| Compound | Symmetry | System | Method | Remark | Result |
|---|---|---|---|---|---|
| W | Pm-3n | Fe diffusing interstitially | RPBE on r²SCAN geometries | not checked against measurements; activation energies built on it missed their lab check | 3D migration barrier 0.71 eV |
| WC | P-6m2 | Zn diffusing interstitially | RPBE on r²SCAN geometries | not checked against measurements | in-plane migration barrier, (001) plane 2.78 eV; upper-bound activation energy for migration in three dimensions 5.37 eV; solution energy at the highest saddle point, relative to bulk Zn 10.27 eV |
| TiSi | Pnma | Cd diffusion via vacancies, replacing silicon, paired with a silicon vacancy, with b < c < a | DFT-r2SCAN | not checked against measurements; an upper bound; activation energies built on it missed their lab check | migration barrier E_m (∥ [100]) 3.17 eV; upper-bound activation energy for migration in three dimensions 3.51 eV; E_saddle,max (solute hops) − E_min (solute–vacancy pair) 2.62 eV |
| NbB2 | P6/mmm | Ge diffusion via vacancies, Nb-site substitutional–vacancy pair, vacancy also on the Nb site | optB86b-vdW on r²SCAN geometries | not checked against measurements; an upper bound; activation energies built on it missed their lab check | in-plane migration barrier, (001) plane 4.39 eV; upper-bound activation energy for migration in three dimensions 7.25 eV; E_saddle,max (solute hops) − E_min (solute–vacancy pair) 0.61 eV |
| diffusion of the pair of substitutional S and a vacancy on Si sites along the coincidence interface of tetragonal MoSi2(110) with Ru(0001) | - | 7:19 interface supercell, azimuthal rotation 4.2°, misfit strain of 1.6% and 1.3% taken up by Ru | RPBE | the same calculation in r2SCAN missed its lab check; an idealized interface | ΔE_m ([-111]) 2.18 eV; in-plane migration barrier perpendicular to [-111] 2.18 eV; lowest activation energy for migration along the boundary minus that in the bulk 1.14 eV; migration barrier in the easiest direction minus the bulk's, plus the segregation energy 0.18 eV |
| Mo3Si | Pm-3n | Os migration by the interstitial mechanism | optB86b-vdW on r²SCAN geometries | not checked against measurements; a lower, disordered structure isn't counted | 3D migration barrier 1.17 eV; solution energy at the highest saddle point, relative to bulk Os 7.85 eV; E_int − E_min, with E_int for the true interstitial and E_min for the lowest-energy form, on a host site 0.21 eV; direct interstitial hopping barrier (no intermediate substitutional configuration) 1.16 eV |
| zircon (ZrSiO4) | - | Pd diffusing interstitially, path: the lowest for long-range travel along one line, charge 0 | DFT-r2SCAN | not checked against measurements | migration barrier E_m 0.06 eV |
| NbC | Fm-3m | Ag migration by the vacancy mechanism, on Nb's site, paired with a vacancy of Nb | RPBE on r²SCAN geometries | not checked against measurements; the ideal crystal is unstable in this method; an upper bound; activation energies built on it missed their lab check | 3D migration barrier 3.42 eV; E_saddle,max (solute hops) − E_min (solute–vacancy pair) 2.35 eV |
| diffusion of the interstitial B in bulk CsCl-type NiAl | - | - | DFT-r2SCAN | not checked against measurements | migration activation energy 0.26 eV |
| IrSi | Pnma | Na diffusion via vacancies, Si-substitutional, in a pair with V_Si, axes chosen so that c > a > b | PBEsol on r²SCAN geometries | not checked against measurements; an upper bound; activation energies built on it missed their lab check | migration barrier E_m (∥ [010]) 1.85 eV; upper estimate of the hopping barrier for two-dimensional migration within the (001) plane 2.35 eV; upper-bound activation energy for migration in three dimensions 2.66 eV; E_saddle,max (solute hops) − E_min (solute–vacancy pair) 0.62 eV |
| TaC | Fm-3m | Os migration by the vacancy mechanism, on Ta's site, paired with a vacancy of Ta | DFT-r2SCAN | not checked against measurements; activation energies built on it missed their lab check | 3D migration barrier 4.69 eV; E_saddle,max (solute hops) − E_min (solute–vacancy pair) 3.24 eV |
| 3C-SiC | F-43m | Mo migration by the interstitial mechanism, path: the lowest for long-range travel, charge +1 | DFT-PBEsol | not checked against measurements | migration barrier E_m 1.55 eV; ΔV_m (> 0 if the migration barrier rises under compression) 0.0 Å3; biaxial strain sensitivity of the activation energy for migration, (001) plane, tension positive, signed minimum over orientations -5 meV/%; maximum ∂E_m/∂ε_biax over orientations, (001) plane, tensile strain positive 9 meV/%; minimum strain derivative of the migration barrier over orientations, uniaxial stress along [110] (tensile strain positive) -22 meV/%; maximum strain derivative of the migration barrier over orientations, uniaxial stress along [110] (tensile strain positive) 32 meV/% |